Simulation summary

At the LAK on r2SCAN geometries level, MgZnO2:Nb (Pmc2₁, No. 26) with Nb substituting for 3.12% of the Zn (6.6×10²⁰ cm⁻³) (chemically ordered alloy, periodic neutral impurities, r2SCAN lattice of the undoped host, spin-orbit coupling neglected) (remark: not checked against measurements) shows a ⟨E⟩ − E_VBM of the lowest majority-spin Nb d conduction-band level of 2.87 eV, an E_min(Nb d, majority spin, CB) − E_VBM of 2.86 eV, an upper edge of the lowest majority-spin Nb d band in the conduction band, above the VBM of 2.88 eV, an occupancy of the lowest majority-spin Nb d level in the conduction band of 100 % and a Nb character of the lowest majority spin Nb d-derived conduction-band level of 81 %.